{"compound": "VMgF5", "space_group": "C2/c", "method": "r²SCAN+U", "largest altermagnetic band splitting [eV]": 0.04, "mean altermagnetic spin-splitting energy ⟨ΔE⟩ [eV]": 0.010, "energy of the lowest non-altermagnetic order relative to the lowest altermagnetic order [meV per magnetic atom]": 0.0}
{"compound": "YMoO3", "space_group": "Pnma", "method": "r2SCAN", "largest altermagnetic band splitting [eV]": 0.09, "mean altermagnetic spin-splitting energy ⟨ΔE⟩ [eV]": 0.014, "energy of the lowest non-altermagnetic order relative to the lowest altermagnetic order [meV per magnetic atom]": 11.8}
{"compound": "adamite-type cobalt hydroxide phosphate", "method": "r²SCAN+U+rVV10", "largest altermagnetic band splitting [eV]": 0.13, "mean altermagnetic spin-splitting energy ⟨ΔE⟩ [eV]": 0.008, "energy of the lowest non-altermagnetic order relative to the lowest altermagnetic order [meV per magnetic atom]": 3.7}
{"compound": "chromic fluoride", "space_group": "R-3c", "method": "r²SCAN+U", "largest altermagnetic band splitting [eV]": 0.08, "mean altermagnetic spin-splitting energy ⟨ΔE⟩ [eV]": 0.015, "energy of the lowest non-altermagnetic order relative to the lowest altermagnetic order [meV per magnetic atom]": 2.6}
{"compound": "orthorhombic YFO", "method": "r2SCAN", "largest altermagnetic band splitting [eV]": 0.08, "mean altermagnetic spin-splitting energy ⟨ΔE⟩ [eV]": 0.017, "energy of the lowest non-altermagnetic order relative to the lowest altermagnetic order [meV per magnetic atom]": 35.8}
{"compound": "orthorhombic bismuth iron oxide", "method": "r²SCAN+U", "largest altermagnetic band splitting [eV]": 0.20, "mean altermagnetic spin-splitting energy ⟨ΔE⟩ [eV]": 0.040, "energy of the lowest non-altermagnetic order relative to the lowest altermagnetic order [meV per magnetic atom]": 26.7}
{"compound": "orthorhombic lanthanum iron oxide", "method": "r²SCAN+U", "largest altermagnetic band splitting [eV]": 0.11, "mean altermagnetic spin-splitting energy ⟨ΔE⟩ [eV]": 0.015, "energy of the lowest non-altermagnetic order relative to the lowest altermagnetic order [meV per magnetic atom]": 33.1}
{"compound": "Cu3SiO4", "space_group": "Cmme", "method": "r²SCAN+U", "largest altermagnetic band splitting [eV]": 0.17, "mean altermagnetic spin-splitting energy ⟨ΔE⟩ [eV]": 0.026, "energy of the lowest non-altermagnetic order relative to the lowest altermagnetic order [meV per magnetic atom]": 0.3}